Calculated properties

Compound, Symmetry, Theory, Remark, Result
TaPd2, I4/mmm, DFT (PBEsol), -, lowest zone-center optical phonon frequency (negative if imaginary) 128.9 cm-1
Zn6Hg2S5Se3, P3m1, PET-OMat-S (machine-learned potential), without LO-TO splitting, highest phonon wavenumber at q = 0 (without LO–TO splitting) 317 cm-1
AlInTe3, Cmc21, HSE06+D3(BJ), -, conduction-band effective mass 0.46 m0
CuNiSr2Sb2, P-6m2, hybrid DFT (HSE06), -, N(E) within ~0.2 eV of E_F 0.226 states/eV per atom; G_Hill 28.62 GPa; Hill-averaged Young's modulus 73.17 GPa; C11 109.2 GPa; C12 59.98 GPa; C13 24.84 GPa